First-principles data

Fm-3m TiN(100) on R-3m Ca2PI(10-14)
functional: r2SCAN+rVV10
remark: this method failed a lab check: work of separation
work of interfacial separation: 0.696 J/m^2

TiSi2-type RuAl2(111) on a hexagonal Si3N4(10-10) substrate
functional: r2SCAN+rVV10
work of interfacial separation: 3.15 J/m^2
minimum distance across the interface d_min: 1.96 Å
interface dipole Δ: -0.448 eV

RuAl(110)/LaScO3(001)
functional: r2SCAN+rVV10
remark: this method failed a lab check: a work of adhesion's change between two substrates
work of separation (WoS): 1.63 J/m^2
work of adhesion Wad (at most 2γ_metal): 1.63 J/m^2
equilibrium contact angle: 113 °

hexagonal Tb(10-10) on a cubic BaZrO3(100) substrate
functional: r2SCAN+rVV10
remark: this method failed a lab check: work of separation
work of interfacial separation: 1.64 J/m^2

hexagonal AlN(10-10) on a monoclinic MgWO4(010) substrate
functional: r2SCAN+rVV10
work of interfacial separation: 1.95 J/m^2
minimum distance across the interface d_min: 1.89 Å
interface dipole Δ: 1.26 eV

tetragonal MnGa(001) on a hexagonal Ru(0001) substrate, lattice match 3
functional: r2SCAN+rVV10
work of interfacial separation: 4.64 J/m^2
minimum distance across the interface d_min: 2.47 Å

I4/mmm Rb2HgO2(001) on Fd-3m Ge(110), fit 3
functional: r2SCAN+rVV10
work of interfacial separation: 0.226 J/m^2
minimum distance across the interface d_min: 3.49 Å
interface dipole Δ: -1.87 eV

rhombohedral HgIn(01-12) on a β-W(110) substrate
functional: r2SCAN+rVV10
work of interfacial separation: 2.90 J/m^2
minimum distance across the interface d_min: 2.84 Å
CPD: -0.766 eV

cubic PtP2(100) on a hexagonal MoSe2(0001) substrate
functional: r2SCAN+rVV10
work of interfacial separation: 0.360 J/m^2
minimum distance across the interface d_min: 3.13 Å
interface dipole Δ: 0.224 eV

D8m V5Si3(100) on a tetragonal Ca4As2O(001) substrate
functional: r2SCAN+rVV10
remark: this method failed a lab check: work of separation
work of interfacial separation: 1.90 J/m^2

tetragonal CuAl2(101) on a cubic TaN(100) substrate, lattice match 2
functional: r2SCAN+rVV10
work of interfacial separation: 1.91 J/m^2
minimum distance across the interface d_min: 1.99 Å
CPD: 1.68 eV

rhombohedral Pt2Te3(0001) on a fcc Co(110) substrate
functional: r2SCAN+rVV10
work of interfacial separation: 1.69 J/m^2
minimum distance across the interface d_min: 2.54 Å
CPD: 0.0922 eV